First-principles data

InGaTe2 (P-6m2)
functional: PBE+D3
volume: 33.4 Å³ per atom

Rb3CrBr6 (I4/mmm), at 8 GPa
functional: AM05
volume: 30.6 Å³ per atom

Nb2WMoS8 (P3m1)
functional: PBE+D3(BJ)
volume: 18.0 Å³ per atom

Cl6 Cs2 Li1 Lu1 (R-3m, No. 166)
functional: LDA
volume: 25.8 Å³ per atom